Within r²SCAN, an In atom (bonded to 6 O; 3.49 Å from the defect) at interstitial H (charge -1; as a hydroxyl; nearest metals In at 2.6 Å, In at 2.7 Å, In at 2.9 Å, In at 3.2 Å and In at 3.2 Å) in a-In2O3 (remark: such values missed their lab check, which had only other elements; a learned potential made the glass; metals trap two of the electrons, and in HSE06 such forms are almost never as stable as charge +1; includes a lasting rearrangement of the glass) is found to have a quadrupole coupling C_Q of ¹¹⁵In of 244 MHz and a field-gradient asymmetry η of 0.74.